DFT results

RPBE at r2SCAN's lattice run on zinc-blende gallium arsenide, pair made of lithium at an interstitial site and a gallium antisite on the arsenic site, -1 charge state, C_3v configuration finished: shortest defect bond length d_Li-Ga from a single-k-point calculation in the 64-site supercell = 2.451 Å